Within PBE, a (10-10) film of Ta2C (about 8 Å thick) is found to have a workfunction of 3.73 eV.
The (100) surface of LiYAlSi2 (space group Imm2) (8.1 Å film) was studied in PBEsol, where its workfunction equals 3.83 eV.
trigonal Ti2VCN2(11-20) surface (space group P3m1, #156) (8.9 Å film) was studied in PBEsol, where its workfunction equals 3.57 eV.
monoclinic ordered Zr0.8Ti0.2C(100) surface (space group C2/m, #12) (14.2 Å film) was studied in PW91, where its workfunction equals 2.95 eV.